formula & symmetry & system & method & remark & result \\
\hline
TiMnV4Mo2 & Pmmn & 2 + 2 superlattice & r²SCAN & - & formation energy from the elements 0.0 eV/atom \\
SnGeTe$_2$ & - & 2D form, 180°-twisted bilayer with Sn directly above non-interfacial Te & HSE & - & calculated E$_g$ 0.0 eV \\
Cu$_2$SrBaSi$_4$ & No. 38 & 1:1 superlattice & r²SCAN & - & formation energy from the elements -0.3 eV/atom \\
HfTe$_8$Ti$_2$Zr & #11 & 2 + 2 superlattice & HSE06+D3(BJ) & doubtful: it includes the strain energy of another functional's geometry & formation energy from the elements -0.9 eV/atom \\